LC-ωPBE predicts that a C dangling bond (backed by three Si) near the interface of SiO2 on 4H-SiC(11-20) (0.8 Å into the 4H-SiC from interface 2, total charge 0, reaction: C• + H2 → C-H + H) (remark: one path at one site in one model; the same calculation in HSE06 missed its lab check) has an initial-state energy, E$_{IS}$, with the lone neutral dangling bond and H$_2$ in the gas phase as the energy zero of 0.11 eV, an E$_{TS}$ relative to neutral DB + H$_2$(g) of 1.08 eV, an energy of the reaction-path end point relative to the neutral dangling bond and H$_2$ at infinite separation of 0.22 eV and a reaction energy for infinitely separated reactants and products of 0.13 eV.